DFT results

| Crystal | Case | Functional | Remark | Reactive adsorption energy from the gas (negative if exothermic) [eV] |
|---|---|---|---|---|
| NH₂ on α-cristobalite SiO₂ (101) with 4.9 Cl per square nanometre | coverage 0.61 per nm², reacted: its N on 1 Si, Cl came loose from the slab, and in the surface 1 Si-Cl bond opened | r2SCAN+rVV10 | not checked against measurements; other products may be lower | -0.77 |
| SiH₃ adsorbed on H-terminated Si(111), with one H on each top Si atom | coverage 0.87 per nm², reacted: SiH4 (with H from the surface, unbound) | r2SCAN+rVV10 | not checked against measurements; other products may be lower | -0.67 |